Computed values

crystal & space group & case & theory & remark & result \\
\hline
orthorhombic MgGeN2 & Pna21 & interstitial Ge, in the growth that favours it most & r2SCAN with HSE06 band edges & further charges may be stable & defect formation energy at the valence band maximum (q = +4) -1.85 eV; defect formation energy at the valence band maximum (q = +3) 0.50 eV \\
AgKO & I4/mmm, No. 139 & cadmium incorporated on the silver sublattice (Cd$_\text{Ag}$), growth conditions most conducive to defect formation & r2SCAN with HSE06 band edges & - & defect formation energy at the valence band maximum (q = +1) -0.50 eV \\
rubidium cadmium trichloride & Pnma, No. 62 & manganese incorporated on the cadmium sublattice (Mn$_\text{Cd}$), growth conditions most conducive to defect formation & r2SCAN+rVV10 with HSE06 band edges & - & defect formation energy at the valence band maximum (q = 0) 0.04 eV \\
ferroelectric LiNbO3 & R3c & Fe on Nb's site, in the growth that favours it most & r2SCAN with HSE06 band edges & further charges may be stable & defect formation energy at the valence band maximum (q = -3) 10.86 eV; defect formation energy at the valence band maximum (q = -4) 16.01 eV \\
beta-Li3TaO4 & C2/c & interstitial O, in the growth that favours it most & r2SCAN with HSE06 band edges & - & defect formation energy at the valence band maximum (q = +2) 0.83 eV \\
Al$_{2}$BaGe$_{2}$O$_{8}$ feldspar & - & germanium-on-aluminum antisite defect (Ge$_\text{Al}$), at (0.08, 0.13, 0.53), Wyckoff 8f, defect E$_{form}$ minimized over allowed chemical potentials & r2SCAN with HSE06 band edges & - & defect formation energy at the valence band maximum (q = +1) -3.45 eV; defect formation energy at the valence band maximum (q = 0) 1.50 eV; defect formation energy at the valence band maximum (q = -1) 5.99 eV \\
Y$_{2}$BaTe$_{4}$ & Pnma, No. 62 & gadolinium incorporated on the yttrium sublattice (Gd$_\text{Y}$), Wyckoff position 4c at (0.06, 0.25, 0.39), growth conditions giving the defect its lowest formation energy & r2SCAN+rVV10 with HSE06 band edges & - & defect formation energy at the valence band maximum (q = 0) 0.00 eV \\
double perovskite tricalcium tungstate & - & chlorine incorporated on the oxygen sublattice (Cl$_\text{O}$), at (0.26, 0.73, 0.43), Wyckoff 4e, for the growth condition that minimizes the defect's E$_{f}$ & r2SCAN with HSE06 band edges & further charges may be stable & defect formation energy at the valence band maximum (q = 0) 1.78 eV \\
beta-tricalcium dinitride & - & nitrogen interstitial (N$_\text{i}$), growth conditions most conducive to defect formation & r2SCAN with HSE06 band edges & - & defect formation energy at the valence band maximum (q = +1) 0.16 eV \\
tricopper nitride & Pm$\bar{3}$m, No. 221 & sulfur incorporated on the nitrogen sublattice (S$_\text{N}$), in equilibrium with the host's decomposition products & r2SCAN with HSE06 band edges & - & defect formation energy at the valence band maximum (q = +1) 1.02 eV \\
Ga$_{2}$MgBa$_{2}$P$_{4}$ & C2/m, No. 12 & gadolinium incorporated on the barium sublattice (Gd$_\text{Ba}$), growth conditions most conducive to defect formation & r2SCAN with HSE06 band edges & - & defect formation energy at the valence band maximum (q = +1) 0.77 eV; defect formation energy at the valence band maximum (q = 0) 1.67 eV \\
NbMg$_{2}$N$_{3}$ & C2/c, No. 15 & magnesium-on-niobium antisite defect (Mg$_\text{Nb}$), growth conditions most conducive to defect formation & r2SCAN with HSE06 band edges & - & defect formation energy at the valence band maximum (q = -2) 5.50 eV; defect formation energy at the valence band maximum (q = -3) 6.54 eV \\